formula & case & functional & remark & result \\
\hline
a free-standing (100) film of 6 cation layers cut from monoclinic (P21/c) HfO2 & with 3 H2O taken up on each face per 27 Å² cell & LDA on r2SCAN+rVV10 geometries & not checked against measurements & energy relative to the bulk monoclinic (P21/c) phase and free H2O at 0 K -271.1 meV per cation \\
unsupported (-111) nanosheet comprising 5 cationic layers of m-Hf0.5Zr0.5O2 (P21/c) & Hf and Zr in alternate planes, with 6 H2O taken up on each face per 44 Å² cell & r2SCAN on r2SCAN+rVV10 geometries & not checked against measurements & energy relative to the bulk monoclinic (P21/c) phase and free H2O at 0 K -247.9 meV per cation \\
free-standing ZrO2 slab (parent phase: tetragonal P42/nmc, orientation: (101), cation layers: 5) & indexed on a 3.6 × 3.6 × 5.2 Å cell, with 6 H2O taken up on each face per 45 Å² cell & one-shot HSE06 on r2SCAN+rVV10 orbitals and geometries & not checked against measurements & energy relative to the bulk monoclinic (P21/c) phase and free H2O at 0 K -69.5 meV per cation; energy of the crystal that it was cut from relative to the bulk monoclinic (P21/c) phase 96.6 meV per cation \\